Within r²SCAN, AgSnTeS4 [No. 74] is found to have a CIE L* of 68, an a* coordinate in CIELAB color space of -1, a CIELAB b* of -7 and a C* of 7. Ba2Rh2Sn3 [No. 12] was studied in r²SCAN, where its CIE L* equals 73, its a* coordinate in CIELAB color space equals 0.00, its CIELAB b* equals 1 and its C* equals 1. Within r²SCAN, Cu2As [No. 129] is found to have a CIE L* of 64, an a* coordinate in CIELAB color space of 18, a CIELAB b* of -22 and a C* of 29. Within r²SCAN, Sc2C (discandium carbide) [No. 162] is found to have a CIE L* of 70, an a* coordinate in CIELAB color space of 7, a CIELAB b* of 9 and a C* of 11.